PET-MAD-S 1.6 (machine-learned potential) gives Ga7Sb5As2 [R3m] a K0 of 53 GPa.